| Formula | Space group | System | Method | Remark | Theoretical smallest direct gap [eV] |
|---|---|---|---|---|---|
| AlBN<sub>2</sub> | Cm, monoclinic | (010)-oriented surface, 6.7 Å thin film | PBEsol | - | 2.079 |
| wurtzite Si<sub>0.5</sub>Ge<sub>0.5</sub> | P6<sub>3</sub>mc, hexagonal | (10-10)-oriented surface, 13.5 Å thick hydrogen-passivated film | HSE06@PBE | doubtful: differences from other cells or methods may come from unequal k-meshes, smearings or other settings | 1.335 |
| Bi<sub>4</sub>Sb<sub>2</sub>Te<sub>9</sub> | C2/m, monoclinic | isolated sheet, 1 ML | HSE06 | - | 1.397 |
| AgTlSe<sub>2</sub> | R3m, rhombohedral | (11-20)-oriented surface, 6.5 Å thin film | PBEsol | - | 0.208 |